Simulation summary

## alpha-Al2O3 (R-3c, no. 167), cobalt diffusing interstitially, path: the lowest for long-range travel along one line, charge +3
GGA-PBEsol results
remark: a change of spin could lower the barrier; the supercell may bias an open shell's anisotropy; not checked against measurements
lowest principal value of the saddle's elastic dipole less the ground state's orientation average (positive if it expands the crystal): 6.3 eV
middle principal value of the saddle's elastic dipole less the ground state's orientation average (positive if it expands the crystal): 8.7 eV
highest principal value of the saddle's elastic dipole less the ground state's orientation average (positive if it expands the crystal): 10.2 eV

## Ta (Im-3m, no. 229), vacancy-mediated silver diffusion on the tantalum sublattice, path: the lowest for long-range travel
RPBE results
remark: the same calculation in PBEsol missed its lab check
lowest principal value of the saddle's elastic dipole less the ground state's orientation average (positive if it expands the crystal): -1.4 eV
middle principal value of the saddle's elastic dipole less the ground state's orientation average (positive if it expands the crystal): 3.7 eV
highest principal value of the saddle's elastic dipole less the ground state's orientation average (positive if it expands the crystal): 3.7 eV